Computed values

DFT-PBE run on 3R-AgNiO2 (R-3m), neutral Ag-on-Ni antisite, 28-atom cell finished: average outward breathing displacement of the defect's nearest neighbours = 0.221 Å, largest host-atom relaxation distance = 0.233 Å
DFT-PBE run on ordered Ge0.5Si2.5N4 (Pm), neutral nitrogen monovacancy (site 2 of 8), 28-atom supercell finished: average outward breathing displacement of the defect's nearest neighbours = -0.094 Å, largest host-atom relaxation distance = 0.436 Å